We ran DD-PBE0 on HSE06 geometries on Ge on Y's site next to interstitial O in cubic Y2O3 (Ia-3) (charge 0, spin 1/2, on the Y site with 6 O at a mean 2.28 Å, about C1 symmetry, nucleus: Y with 7 O at 2.17 to 3.03 Å, 2.17 Å from the atom with the most spin) (remark: this charge is never the stable one; the isotropic part lacks core polarization) and found that its A_iso(⁸⁹Y) is 4.47 MHz and its A_dip(⁸⁹Y) (A∥ = A_iso + 2A_dip) is -0.33 MHz.